First-principles data

Formula  Space group  Functional  Mean distance from the Ce site to its 6 nearest neighbours [Å]
monoclinic IrCe4SeS2  P2/m  GGA-PBEsol  2.851